{"compound": "Pt5In", "space_group": "Cmmm", "system": "(010) surface, 17.9 Å film", "method": "r2SCAN", "work function [eV]": 5.5}